SnGeSi4N8 (space group No. 6), neutral Si vacancy defect (Vac_Si) (site 1 of 4), 28-atom cell, from the pure elements / PBE+D3(BJ) (remark: doubtful: it includes the strain energy of another functional's geometry) / formation enthalpy: 10.37 eV
Al3GaP2As2 (space group No. 6), neutral P-on-Al antisite (P_Al) (site 3 of 3), 32-atom cell, from the pure elements / MACE-MPA-0 (machine-learned potential) / formation enthalpy: 2.12 eV
MoAs (molybdenum monoarsenide) (space group No. 194), neutral N interstitial (N_i), 32-atom cell, Mo-rich / PET-MAD-S 1.6 (machine-learned potential) / formation enthalpy: 1.44 eV
cubic Laves phase Rh2Sr, neutral Sr vacancy defect (Vac_Sr), 24-atom cell, Sr-rich / r2SCAN+rVV10 (remark: doubtful: it includes the strain energy of another functional's geometry) / formation enthalpy: 3.17 eV
Li3NaH4 (space group No. 221), neutral Na vacancy defect (Vac_Na), 32-atom cell, from the pure elements / PW91 (remark: doubtful: it includes the strain energy of another functional's geometry) / formation enthalpy: 2.87 eV
AlInO3 (space group No. 194), neutral Al vacancy defect (Vac_Al), 30-atom cell, from the pure elements / r2SCAN meta-GGA (remark: doubtful: it includes the strain energy of another functional's geometry) / formation enthalpy: 12.53 eV
Si2SnGe (space group No. 25), neutral Si vacancy defect (Vac_Si) (next to 4 Sn), 24-atom cell, from the pure elements / r2SCAN meta-GGA / formation enthalpy: 1.65 eV
Pb2SSe (space group No. 166), neutral interstitial Pb (Pb_i), 28-atom cell, from the pure elements / GGA-PBEsol (remark: doubtful: it includes the strain energy of another functional's geometry) / formation enthalpy: 2.11 eV
OsPtO4 (space group Cmmm), neutral O interstitial, 24-atom cell, from the pure elements / SevenNet-l3i5 (machine-learned potential) / formation enthalpy: 2.11 eV
Ga8P3As3Sb2 (space group No. 6), neutral P vacancy defect (Vac_P) (site 3 of 3), 32-atom cell, from the pure elements / DFT-LDA (remark: doubtful: it includes the strain energy of another functional's geometry) / formation enthalpy: 3.00 eV
Ge3C (space group No. 186), neutral Ge-on-C antisite (Ge_C), 32-atom cell, C-rich / DFT-LDA (remark: doubtful: it includes the strain energy of another functional's geometry) / formation enthalpy: -2.65 eV
ZrTiO4 (zirconium titanate) (space group No. 88), neutral H interstitial (H_i), 24-atom cell, from the pure elements / GGA-PBEsol / formation enthalpy: 1.63 eV
R8 silicon, neutral single vacancy (Vac_Si) (site 2 of 2), under -1% of biaxial strain in the (0001) plane, 32-atom cell, from the pure elements / GGA-PBEsol / formation enthalpy: 2.29 eV
Ge3Si3N8 (space group Imm2), neutral H interstitial, 28-atom cell, from the pure elements / PET-OMat-S (machine-learned potential) / formation enthalpy: 1.52 eV
Na2GaAlO4 (space group C2/m), neutral Ga-on-Al antisite, 32-atom cell, from the pure elements / SevenNet-l3i5 (machine-learned potential) / formation enthalpy: 2.85 eV
FeAl3Co4 (space group No. 229), neutral Co-on-Al antisite (Co_Al), 32-atom cell, from the pure elements / GGA-PBEsol (remark: doubtful: it includes the strain energy of another functional's geometry) / formation enthalpy: 1.85 eV